First-principles data

Calculations on one impact of a neutral 50 eV Ar atom on rearranged form of bare β-Si3N4(0001) (incident at 55° from the normal, on a line that passes 0.82 Å from N 0.5 Å below the top and 1.53 Å from Si 1.9 Å below the top, slab at 0 K) with r2SCAN molecular dynamics (remark: one trajectory, not a mean) yield a maximum depth d_max of Ar below the topmost host atom (negative above it) of 0.50 Å, a distance of closest approach between the projectile and any N atom of 1.55 Å, a distance of closest approach between the projectile and any Si atom of 1.54 Å, a highest single-atom silicon recoil energy in the target of 9.82 eV and a highest single-atom nitrogen recoil energy in the target of 7.62 eV.